crystal, space group, theory, Ag 4d orbital occupancy per atom, Ag 4d-band center vs. VBM (occupied states) [eV], Ga 4s orbital occupancy per atom, Ga 4s-band center vs. VBM (occupied states) [eV], Ga 4p orbital occupancy per atom, S 3p orbital occupancy per atom
tetragonal NaAgGa2S4, "I-4, no. 82", r²SCAN, 9.9, -2.53, 0.9, -7.67, 1.7, 4.8